formula & symmetry & functional & result \\
\hline
tetragonal NbPt$_2$Cu intermetallic & P4/mmm & r²SCAN & unscreened plasma energy of free electrons 6.15 eV; least unscreened plasma energy over polarisations 5.52 eV; plasmonic quality −ε1/ε2 at 633 nm 0.34; sunlight absorbed by an opaque piece 35 %; daylight through a 10 nm film 18 %; width of hyperbolic range 0.00 eV \\
tetragonal Zr$_2$TiIr$_9$ intermetallic & P4/mmm & r²SCAN & unscreened plasma energy of free electrons 5.62 eV; least unscreened plasma energy over polarisations 5.22 eV; lowest plasmon 13.29 eV; sunlight absorbed by an opaque piece 38 %; daylight through a 10 nm film 16 %; width of hyperbolic range 0.00 eV \\
monoclinic Ta$_{10}$W intermetallic & C2/m & r²SCAN & unscreened plasma energy of free electrons 6.62 eV; least unscreened plasma energy over polarisations 6.50 eV; plasmonic quality −ε1/ε2 at 633 nm 0.27; sunlight absorbed by an opaque piece 33 %; daylight through a 10 nm film 39 %; mean interband ε2 from 800 to 2500 nm 16 \\
tetragonal La$_3$Au$_2$ intermetallic & P4/mbm & r²SCAN & unscreened plasma energy of free electrons 2.81 eV; least unscreened plasma energy over polarisations 2.73 eV; lowest plasmon 11.43 eV; plasmonic quality −ε1/ε2 at 633 nm 0.80; sunlight absorbed by an opaque piece 32 %; daylight through a 10 nm film 33 % \\